Calculations on gaseous Ag(NEt2) with ωB97M-V//PBE0-D3(BJ) yield a ground-state spin multiplicity of 1.

Calculations on loss of one H atom from adsorbed CH3CH2CH2 to the surface, forming CH3CH2CH* and H*, on Si-terminated TiSi2 (C54) (111) with rev-vdW-DF2 (remark: this method missed its lab check) yield an activation barrier from the adsorbed reactant of 0.88 eV.

Calculations on B on Si's site in zinc-blende SiGe (space group F-43m) (an ordered alloy, in its lowest form at each charge) with r2SCAN (remark: the same atoms are lower as another defect; not checked against measurements) yield an isotropic principal value of the elastic dipole (positive if it expands the crystal) (charge -1, Fermi level at the valence band top) of -9.1 eV.

With HSE06 on r2SCAN geometries, we obtain for a Zn atom (neighbours O at 1.92, 1.98, 1.98 and 2.02 Å; nearest metal Zn at 3.06 Å; 4.19 Å from the defect) at interstitial H (charge 0; as H on metal; nearest metals Zn at 1.7 Å, In at 2.1 Å, In at 2.4 Å, In at 3.0 Å and In at 3.3 Å) in a-In-Zn-O (cation ratio In:Zn = 1:1) (remark: a learned potential made the glass; the structure isn't a minimum in HSE06; the isotropic part lacks core polarization; this form is never the stable one in HSE06) an isotropic ⁶⁷Zn hyperfine coupling of -7.8 MHz, a principal ⁶⁷Zn hyperfine value (smallest in size) of -6.0 MHz, a principal ⁶⁷Zn hyperfine value (middle in size) of -7.9 MHz and a principal ⁶⁷Zn hyperfine value (largest in size) of -9.4 MHz.